DFT results

With LC-ωPBE-D3(BJ)/SMD//B3LYP-D4 with no outer waters, we obtain for the aqueous conversion of [Cu(N2H4)(H2O)2]⁺ (T-shaped, singlet, ligand bound by 1 amine N) to [Cu(N2H4)(H2O)]⁺ (linear, singlet, ligand bound by 1 amine N) (balanced by liquid water; ligand, in any protonation state: hydrazine) (remark: not checked against measurements) a Gibbs energy change under standard-state conditions at 25 °C of -8.5 kJ mol⁻¹. With r²SCAN-D4/SMD//B3LYP-D4 with no outer waters, we obtain for the aqueous conversion of [Sc(SO4)(H2O)5]⁺ (pentagonal bipyramidal, singlet, ligand bound by 2 sulfuryl O) to [Sc(SO4)(H2O)6]⁺ (capped trigonal prismatic, singlet, ligand bound by 1 sulfuryl O) (balanced by liquid water; ligand, in any protonation state: sulfate) (remark: not checked against measurements) a Gibbs energy change under standard-state conditions at 25 °C of 12.5 kJ mol⁻¹. With ωB97M-V/SMD//B3LYP-D4 with no outer waters, we obtain for the aqueous conversion of [Ga(C2H7NO)(H2O)4]³⁺ (octahedral, singlet, ligand bound by 1 alcohol OH and 1 amine N, protonated at coordinated alcohol O) to [Ga(C2H7NO)(H2O)5]³⁺ (octahedral, singlet, ligand bound by 1 amine N, protonated at alcohol O) (balanced by liquid water; ligand, in any protonation state: ethanolamine) (remark: not checked against measurements) a Gibbs energy change under standard-state conditions at 25 °C of 14.7 kJ mol⁻¹. With PBE0-D3(BJ)/SMD//B3LYP-D4 with no outer waters, we obtain for the aqueous conversion of [Ru(SO4)(H2O)5]⁺ (octahedral, doublet, ligand bound by 1 sulfuryl O) to [Ru(HSO4)(OH)(H2O)4]⁺ (octahedral, doublet, ligand bound by 1 sulfuryl O, protonated at sulfuryl O) (balanced by liquid water; ligand, in any protonation state: sulfate) (remark: not checked against measurements) a Gibbs energy change under standard-state conditions at 25 °C of 8.4 kJ mol⁻¹. Calculations on the aqueous conversion of [Mn(SO4)(H2O)5] (octahedral, sextet, ligand bound by 1 sulfuryl O) to [Mn(SO4)(H2O)4] (octahedral, sextet, ligand bound by 2 sulfuryl O) (balanced by liquid water; ligand, in any protonation state: sulfate) with PBE0-D3(BJ)/SMD//B3LYP-D4 with no outer waters (remark: not checked against measurements) yield a Gibbs energy change under standard-state conditions at 25 °C of 10.3 kJ mol⁻¹. With PBE0-D3(BJ)/SMD//B3LYP-D4 with no outer waters, we obtain for the aqueous conversion of [TaF2(OH)4]⁻ (octahedral, singlet) to [TaOF2(OH)2(H2O)]⁻ (octahedral, singlet) (balanced by liquid water) (remark: not checked against measurements) a Gibbs energy change under standard-state conditions at 25 °C of -1.8 kJ mol⁻¹. Calculations on the aqueous conversion of [LaF3(H2O)5] (distorted dodecahedral, singlet) to [LaF3(H2O)2] (square pyramidal, singlet) (balanced with H2O(l)) with PBE0-D3(BJ)/SMD//B3LYP-D4 with no outer waters (remark: not checked against measurements) yield a Gibbs energy change under standard-state conditions at 25 °C of -24.9 kJ mol⁻¹. Calculations on the aqueous conversion of [CoCl5(OH)]³⁻ (octahedral, singlet) to [CoCl5(OH)]³⁻ (octahedral, quintet) with ωB97M-V/SMD//B3LYP-D4 with no outer waters (remark: not checked against measurements; a closed shell was kept, though an open one is lower) yield a Gibbs energy change under standard-state conditions at 25 °C of -12.0 kJ mol⁻¹.